At the r²SCAN on HSE06 geometries level, an Ag-for-Si substitution (Ag_Si) in 4H-SiC (4H polytype, charge -1, spin 1, on the hexagonal site of Si, about C3v symmetry, nucleus: C with 3 Si at 1.80 to 1.81 Å and 1 Ag at 2.13 Å, 3.53 Å from the atom with the most spin) shows a ∫(ρ↑ − ρ↓) dV over the atom's Voronoi cell of 0.023 electrons.